Calculated properties

We ran DFT-r2SCAN on decohesion between adjacent (110) planes in cubic BAs [F-43m] (interlayer spacing 1.69 Å at the cut, mixed B/As termination on both faces) (remark: not checked against measurements) and found that its Griffith work of fracture after relaxation in a 1×1 in-plane cell (both fracture surfaces together) is 3.15 J/m2, its sum of the unrelaxed surface energies of the two cleavage faces (γ_1 + γ_2) is 4.97 J/m2, its peak tensile stress in unrelaxed cleavage is 36.4 GPa, its opening displacement at peak traction is 0.6 angstrom and its ideal work of separation per severed bond (no relaxation) is 2.51 eV. We ran DFT-PBEsol on the germanium interstitial (Ge_i) in GaAs (at the lowest point of the migration energy curve) (remark: the same calculation in r2SCAN missed its lab check) and found that its relaxation volume of the defect with charge 0 is 27.3 Å^3. We ran DFT-r2SCAN on heavily doped InGaZnO4 (R3m) in which 1.4×10²¹ thallium atoms per cm³ replace 11.1% of the zinc atoms (regular array of neutral impurities, Ga and Zn on separate planes, crystal clamped at its undoped r2SCAN lattice) (remark: not checked against measurements) and found that its average relative lattice constant change expected on relaxing the supercell is 0.596 %, its c-axis strain ε_c for an unconstrained cell is 1.107 %, its relative change in lattice parameter perpendicular to c at zero stress is 0.340 %, its linear lattice dilation per unit dopant density is 4.37 Å^3 and its theoretical shift in band-gap energy when only the dopants' lattice strain is included is -0.082 eV. We ran DFT (LDA) on wurtzite AlN co-doped with Ca (8.33% of cation sites) and Ti (8.33% of cation sites) ((0001) film with ε_xx = ε_yy = -3% in the film plane, one Al40Ca4Ti4N48 SQS supercell, all dipoles reversed together via the layered hexagonal structure) (remark: the same calculation in r2SCAN+rVV10 missed its lab check; real films switch at far lower fields) and found that its intrinsic E_c from the steepest slope of the path (forward) is 44.9 MV/cm and its intrinsic coercive field from max. dE/dP along the path, backward switching is 43.1 MV/cm.